A defect pair of substitutional Si on the La site and substitutional N on the O site in hexagonal La₂O₃ in P-3m1 (charge +3, spin 1/2, on the O site with 4 La at a mean 2.39 Å, about C1 symmetry, nucleus: La with 7 O at 2.33 to 2.80 Å and 1 N at 3.01 Å, 3.01 Å from the atom with the most spin) was studied in PBEsol on HSE06 geometries, where its net spin within the atom's Voronoi cell equals 0.005 electrons.